- SrThS₃ (Pnma, #62): r2SCAN+rVV10 field gradient Vzz (Sr) 4.46 ×10²¹ V/m², field gradient's asymmetry (Sr) 0.99, quadrupole coupling size (Sr) 32.9 MHz, highest NQR line (Sr) 5.03 MHz, field gradient Vzz (Th) -10.7 ×10²¹ V/m², field gradient's asymmetry (Th) 0.27
- C5H5ClN2 (P21/c): r2SCAN+rVV10 field gradient Vzz (Cl) 35.6 ×10²¹ V/m², field gradient's asymmetry (Cl) 0.07, quadrupole coupling size (Cl) 70.3 MHz, highest NQR line (Cl) 35.2 MHz
- C₂H₆AlCl₃Te (Pbcm, #57): r2SCAN+rVV10 field gradient Vzz (Al) 1.34 ×10²¹ V/m², field gradient's asymmetry (Al) 0.38, quadrupole coupling size (Al) 4.73 MHz, highest NQR line (Al) 1.38 MHz, field gradient Vzz (C) 2.89 ×10²¹ V/m², field gradient's asymmetry (C) 0.08
- Ba₂MnPt₃Sn₄ (P4̄m2, #115): DFT (r2SCAN) field gradient Vzz (Ba) 3.74 ×10²¹ V/m², field gradient's asymmetry (Ba) 0.42, quadrupole coupling size (Ba) 21.4 MHz, highest NQR line (Ba) 11.0 MHz, field gradient Vzz (Mn) 0.67 ×10²¹ V/m², field gradient's asymmetry (Mn) 0.00
- Y₃BeCrS₇ (P6₃, #173): DFT (r2SCAN) field gradient Vzz (Y) -4.20 ×10²¹ V/m², field gradient's asymmetry (Y) 0.59, field gradient Vzz (Be) 0.105 ×10²¹ V/m², field gradient's asymmetry (Be) 0.00, quadrupole coupling size (Be) 0.134 MHz, highest NQR line (Be) 0.067 MHz
- MgNi₁₂B₅ (Immm, #71): DFT (r2SCAN) field gradient Vzz (Mg) -0.81 ×10²¹ V/m², field gradient's asymmetry (Mg) 0.72, quadrupole coupling size (Mg) 3.89 MHz, highest NQR line (Mg) 1.08 MHz
- MnPt₄Al₃ (R3̄m, #166): DFT (r2SCAN) field gradient Vzz (Mn) -0.57 ×10²¹ V/m², field gradient's asymmetry (Mn) 0.00, quadrupole coupling size (Mn) 4.54 MHz, highest NQR line (Mn) 1.36 MHz
- SrCu₂In₅ (Immm, #71): DFT (r2SCAN) field gradient Vzz (Sr) 2.12 ×10²¹ V/m², field gradient's asymmetry (Sr) 0.47, quadrupole coupling size (Sr) 15.6 MHz, highest NQR line (Sr) 2.56 MHz, field gradient Vzz (Cu) 1.10 ×10²¹ V/m², field gradient's asymmetry (Cu) 0.21
- Ba₃Ca₂Au₂ (C2/m, #12): DFT (r2SCAN) field gradient Vzz (Ca) 1.80 ×10²¹ V/m², field gradient's asymmetry (Ca) 0.43, quadrupole coupling size (Ca) 1.77 MHz, highest NQR line (Ca) 0.373 MHz
- CsBeGaI₄ (P2₁/m, #11): r2SCAN+rVV10 field gradient Vzz (Cs) 3.50 ×10²¹ V/m², field gradient's asymmetry (Cs) 0.24, quadrupole coupling size (Cs) 0.290 MHz, highest NQR line (Cs) 0.062 MHz, field gradient Vzz (Be) 0.028 ×10²¹ V/m², field gradient's asymmetry (Be) 0.39
- Y₄CoGa₃ (Pmm2, #25): DFT (r2SCAN) field gradient Vzz (Co) 4.39 ×10²¹ V/m², field gradient's asymmetry (Co) 0.04, quadrupole coupling size (Co) 44.6 MHz, highest NQR line (Co) 9.55 MHz
- Cd₂(SO₄)(OH)₂ (C2/c, #15): DFT (r2SCAN) field gradient Vzz (Cd) -12.3 ×10²¹ V/m², field gradient's asymmetry (Cd) 0.41, field gradient Vzz (H) 3.98 ×10²¹ V/m², field gradient's asymmetry (H) 0.03, quadrupole coupling size (H) 0.275 MHz, highest NQR line (H) 0.209 MHz
- Mg₂CrO₂(BO₃) (Pbam, #55): r2SCAN+U field gradient Vzz (Cr) 4.03 ×10²¹ V/m², field gradient's asymmetry (Cr) 0.38, quadrupole coupling size (Cr) 14.6 MHz, highest NQR line (Cr) 7.48 MHz, field gradient Vzz (B) 2.72 ×10²¹ V/m², field gradient's asymmetry (B) 0.12
- Y9Mg3C2 (P-3m1): DFT (r2SCAN) field gradient Vzz (C) 0.08 ×10²¹ V/m², field gradient's asymmetry (C) 0.00
- Rb₂LiRhH₆ (P3̄m1, #164): DFT (r2SCAN) field gradient Vzz (Rb) 5.18 ×10²¹ V/m², field gradient's asymmetry (Rb) 0.00, quadrupole coupling size (Rb) 16.7 MHz, highest NQR line (Rb) 8.36 MHz, field gradient Vzz (Li) -0.31 ×10²¹ V/m², field gradient's asymmetry (Li) 0.00
- Rb₆Br₅F (C2/m, #12): r2SCAN+rVV10 field gradient Vzz (F) 0.118 ×10²¹ V/m², field gradient's asymmetry (F) 0.21
- BaSrTaN₃ (C2/c, #15): DFT (r2SCAN) field gradient Vzz (Ba) -8.97 ×10²¹ V/m², field gradient's asymmetry (Ba) 0.39, quadrupole coupling size (Ba) 51.2 MHz, highest NQR line (Ba) 26.2 MHz, field gradient Vzz (Sr) 7.49 ×10²¹ V/m², field gradient's asymmetry (Sr) 0.67
- MgZr₅In₆ (C2/m, #12): DFT (r2SCAN) field gradient Vzz (Mg) 1.23 ×10²¹ V/m², field gradient's asymmetry (Mg) 0.28, quadrupole coupling size (Mg) 5.92 MHz, highest NQR line (Mg) 1.75 MHz
- Sr4Ta2O9 (P63/m): DFT (r2SCAN) field gradient Vzz (Ta) 21.3 ×10²¹ V/m², field gradient's asymmetry (Ta) 0.00, quadrupole coupling size (Ta) 1634 MHz, highest NQR line (Ta) 350 MHz
- C₇H₁₅F₆N₂O₂P (P2₁, #4): r2SCAN+rVV10 field gradient Vzz (P) 0.52 ×10²¹ V/m², field gradient's asymmetry (P) 0.66
- NiZr6N4 (Cmcm): DFT (r2SCAN) field gradient Vzz (Ni) 5.69 ×10²¹ V/m², field gradient's asymmetry (Ni) 0.58, quadrupole coupling size (Ni) 22.3 MHz, highest NQR line (Ni) 11.8 MHz
- MgN₂Cl₂ (C2/m, #12): r2SCAN+rVV10 field gradient Vzz (Mg) 0.26 ×10²¹ V/m², field gradient's asymmetry (Mg) 0.07, quadrupole coupling size (Mg) 1.26 MHz, highest NQR line (Mg) 0.377 MHz, field gradient Vzz (N) -11.5 ×10²¹ V/m², field gradient's asymmetry (N) 0.01
- Ti₃Se₂ (I4/mmm, #139): r2SCAN+rVV10 field gradient Vzz (Se) 3.41 ×10²¹ V/m², field gradient's asymmetry (Se) 0.00
- C2H5KN3O4PS (P-1): r2SCAN+rVV10 field gradient Vzz (S) 18.1 ×10²¹ V/m², field gradient's asymmetry (S) 0.23, quadrupole coupling size (S) 30.4 MHz, highest NQR line (S) 15.3 MHz
- K₃NaV₂O₇ (C2/m, #12): DFT (r2SCAN) field gradient Vzz (Na) 2.19 ×10²¹ V/m², field gradient's asymmetry (Na) 0.17, quadrupole coupling size (Na) 5.51 MHz, highest NQR line (Na) 2.77 MHz, field gradient Vzz (V) 4.26 ×10²¹ V/m², field gradient's asymmetry (V) 0.31
- Hf₃ZnC₂ (P6₃/mmc, #194): DFT (r2SCAN) field gradient Vzz (Zn) -12.7 ×10²¹ V/m², field gradient's asymmetry (Zn) 0.00, quadrupole coupling size (Zn) 37.4 MHz, highest NQR line (Zn) 11.2 MHz, field gradient Vzz (C) 0.37 ×10²¹ V/m², field gradient's asymmetry (C) 0.00
- Cs₂Li₂PaS₄ (C2/m, #12): r2SCAN+rVV10 field gradient Vzz (Cs) -7.60 ×10²¹ V/m², field gradient's asymmetry (Cs) 0.03, quadrupole coupling size (Cs) 0.631 MHz, highest NQR line (Cs) 0.135 MHz, field gradient Vzz (Li) 0.059 ×10²¹ V/m², field gradient's asymmetry (Li) 1
- Ti₂Ta₂Mo (C2/m, #12): DFT (r2SCAN) field gradient Vzz (Ti) -1.05 ×10²¹ V/m², field gradient's asymmetry (Ti) 0.77, quadrupole coupling size (Ti) 6.26 MHz, highest NQR line (Ti) 1.26 MHz, field gradient Vzz (Ta) -2.62 ×10²¹ V/m², field gradient's asymmetry (Ta) 0.78
- Cu₂RuO₅ (C2/m, #12): r2SCAN+U field gradient Vzz (Ru) -3.05 ×10²¹ V/m², field gradient's asymmetry (Ru) 0.91, quadrupole coupling size (Ru) 33.9 MHz, highest NQR line (Ru) 9.10 MHz
- Y2CoRhAl4 (Amm2): DFT (r2SCAN) field gradient Vzz (Co) -2.39 ×10²¹ V/m², field gradient's asymmetry (Co) 0.51, quadrupole coupling size (Co) 24.3 MHz, highest NQR line (Co) 5.07 MHz, field gradient Vzz (Rh) 5.14 ×10²¹ V/m², field gradient's asymmetry (Rh) 0.05
- Mg₁₄CoBi (P6̄m2, #187): DFT (r2SCAN) field gradient Vzz (Co) -2.78 ×10²¹ V/m², field gradient's asymmetry (Co) 0.11, quadrupole coupling size (Co) 28.2 MHz, highest NQR line (Co) 6.04 MHz, field gradient Vzz (Bi) 15.2 ×10²¹ V/m², field gradient's asymmetry (Bi) 0.00
- PdGeSbO₆ (C2/c, #15): DFT (r2SCAN) field gradient Vzz (Ge) 4.32 ×10²¹ V/m², field gradient's asymmetry (Ge) 0.31, quadrupole coupling size (Ge) 20.5 MHz, highest NQR line (Ge) 3.39 MHz, field gradient Vzz (Sb) -9.60 ×10²¹ V/m², field gradient's asymmetry (Sb) 0.88